Within BEEF-vdW, SrCa8Pd6 (No. 148) is found to have a density of states within about 0.4 eV of the Fermi energy of 0.463 states/eV per atom.
Y2Ag2Mg2Ga (No. 8) was studied in DFT (PBEsol), where its bulk modulus B_0 equals 68 GPa.